Calculated properties

Formula  Symmetry  Case  Theory  Result  experiment
Cs2Li3I5  C2/m  -  r2SCAN+rVV10  mean atomic volume 37.9 A^3/atom  -
monoclinic manganese oxide Mn9O10  P2, no. 3  transition: Curie  PBE force theorem  width of the magnon spectrum from force-theorem calculations 156 meV  -
orthorhombic vanadium oxide V2O5  Fdd2, no. 43  -  r2SCAN+rVV10  density ρ 2.70 g cm⁻³; atomization energy per atom 5.87 eV per atom  V2O5 (orthorhombic, Pmmn): density = 3.36 g/cm³, cohesive energy = 3802 kJ/mol (atomization energy at 0 K)
orthorhombic Nb7Hf2B2C9  Cmmm, no. 65  -  DFT-r2SCAN  density ρ 8.61 g cm⁻³; E_hull (compound itself excluded from the hull) 65 meV/atom; atomization energy per atom 7.60 eV per atom; D(EF) 0.24 per eV per atom  -
trigonal silver lanthanum iodide AgLaI  P-3m1, no. 164  -  r2SCAN+rVV10  density ρ 6.02 g cm⁻³; E_hull (compound itself excluded from the hull) 88 meV/atom; atomization energy per atom 3.83 eV per atom; D(EF) 0.78 per eV per atom  -
trigonal barium iron oxide BaFe4O7  P-31c, no. 163  -  r2SCAN linear response, Monte Carlo  antiferromagnetic ordering temperature T_N from linear-response exchange parameters 972 K  BaFe4O7 (phase not stated): Néel temperature = 945 K (Mossbauer spectroscopy)
monoclinic lead copper bromide PbCu2Br6  P2_1, no. 4  -  r2SCAN+rVV10  density ρ 5.30 g cm⁻³; E_hull (compound itself excluded from the hull) 45 meV/atom; atomization energy per atom 2.84 eV per atom  -
tetragonal Zr-Ni-Pd compound Zr4NiPd  I422, no. 97  -  DFT-r2SCAN  magnetic moment 0.00 μ_B/atom  -